DFT results

t-HfO2 (101) slab in vacuum (P42/nmc, 5 cation layers), reference cell for hkl: 3.6 × 3.6 × 5.2 Å, adsorbate loading per face: 1 HF per 45 Å² | LDA on r²SCAN+rVV10 geometries (remark: not checked against measurements; the bare film is only metastable) | ΔE per adsorbed HF with respect to the clean film (negative when adsorption is favored): -2.610 eV
In-Ga-O in the amorphous phase (In:Ga at. ratio 1:2), O atom (bonded to 3 In and 1 Ga; 3.99 Å from the defect) at an O vacancy holding two H (charge 0; as two H on metals; the missing O was bonded to 3 Ga; nearest metals Ga at 1.9 Å, Ga at 2.3 Å, Ga at 2.4 Å, Ga at 2.9 Å and Ga at 3.0 Å) | r²SCAN (remark: not checked against measurements; a learned potential made the glass; with the core hole its sign may differ) | O 1s XPS binding energy shift (initial-state approximation) referenced to the mean of all O sites in the defect-free film: -0.06 eV | O 1s binding energy shift in the initial-state approximation, relative to the same atom without the defect: -0.13 eV
NH-terminated TiN(111) (1 ML of NH on the sites of the next N layer), F atom (bonded to Ti of the surface) of adsorbed atomic F, 1.08 nm⁻² coverage | RPBE ΔSCF on r²SCAN+rVV10 geometries (remark: its lab check passed, but had no case like this; an idealized termination; a bond of the surface opens; the hole is probably overscreened in this small cell) | binding energy of the F 1s photoemission line (zero at the Fermi level, calibrated using one measured line): 685.53 eV
4H-SiC, Si-site Re (Re(Si)), 4H polytype, charge -1, on the Si site with 4 C at 1.89 to 1.90 Å, atom: Si with 4 C at 1.83 to 1.89 Å, 3.1 Å from the defect | PBEsol ΔSCF on r²SCAN geometries (remark: such values missed their lab check; the frozen core may make Si's shifts 10 to 20% too large) | Si 2p XPS chemical shift vs. the equivalent site in the defect-free crystal: -0.59 eV | Si 2p core-level binding energy shift relative to the average over Si sites in the perfect crystal: -0.61 eV
1T-HfS2, Hf-site Au (Au(Hf)) | r²SCAN+rVV10 | shortest Au–S bond length, q = +1: 2.46 Å | off-center distance of the Au dopant, charge state +1: 0.02 Å | shortest Au–S bond length, q = 0: 2.44 Å | off-center distance of the Au dopant, charge state 0: 0.00 Å | shortest Au–S bond length, q = -1: 2.41 Å | off-center distance of the Au dopant, charge state -1: 0.00 Å
elementary step CH3OH* → CH3O* + H* on CO-covered Mo(110) with 7.1 preadsorbed CO per nm², surface cell area 1.12 nm² | harmonic transition-state theory on rev-vdW-DF2 (remark: this method missed its lab check on clean surfaces' barriers; the barrier may be too high, as the path starts above the reactants' lowest state; any barrier to entering the layer is left out) | log10(sr) at 300 °C, with sr the reactive sticking coefficient without blocking by the layer: 0.0
α-cristobalite SiO2(101) surface with 4.9 single silanol groups per nm², band of the Si-O stretch of OH bonded to Si (mixed with the bend of OH bonded to Si; motion of the slab's own bonds; the lower in wavenumber of 2 such; one mode per cell) at the reacting site after the step O-H* + HfCp2Cl2 → O-Hf(C5H5)2Cl* + HCl, cell area 1.6 nm² | r²SCAN+rVV10 (remark: such values missed their lab check in r2SCAN+rVV10; the product may have lower forms) | harmonic frequency ω: 889 cm⁻¹
monolayer WS2, etch step O3(g) → O (on 1 S) + O2 (near the surface, with no covalent bond to it) (O3 breaking its O-O bond), 1.39 nm² cell | RPBE//r²SCAN+rVV10 (remark: not checked against measurements; a spin crossing wasn't calculated; its electronic state is in doubt) | activation energy of the reverse reaction: 2.40 eV
Ge(111) with one H on each top Ge atom, etch step (*Ge)3Ge(CH3) + HCl(g) → (*Ge)2GeCl(CH3) + *GeH (HCl breaking the Ge-Ge back bond), 1.25 nm² surface cell | HSE06-D3(BJ)//r²SCAN+rVV10 (remark: not checked against measurements) | energy of adsorption before the reaction step (negative if bound): -0.20 eV | ΔE_rxn (separated reactants → product): 0.50 eV
hexagonal La2O3, La-site Fe (Fe(La)), charge +2, spin 7/2, about Cs symmetry, nucleus: La with 7 O at 2.33 to 2.71 Å, 5.87 Å from the atom with the most spin, mean of 2 alike | PBEsol on HSE06 geometries (remark: hardly checked against measurements for such a metal; not a gapped ground state in this method; the isotropic part lacks core polarization) | ¹³⁹La isotropic hyperfine coupling constant: -1.61 MHz | ¹³⁹La dipolar hyperfine term A_dip (A∥ = A_iso + 2A_dip): 3.56 MHz
zircon-type HfSiO4, Si–Si defect pair (Si(Hf)–Si(Hf)), charge +2, spin 1, about C1 symmetry, nucleus: O with 1 Si at 1.67 Å and 1 Hf at 2.16 Å, 2.84 Å from the atom with the most spin | HSE06 | p-projected spin magnetization within the atom's PAW sphere: 0.670 electrons
intermediate in the aqueous cleavage of the Si-H bond of SiH(SiH3)F-H (a cluster model of silicon) by HF2⁻, 3 further explicit waters, etchant at 1 mol/L, associative path; at this point: adduct | ωB97M-V/SMD//B3LYP-D4 | bond order (Wiberg) of the Si–H linkage to the departing fragment: 0.90 | IAO charge on the central Si atom: 0.94 e | IAO charge on the leaving H: -0.20 e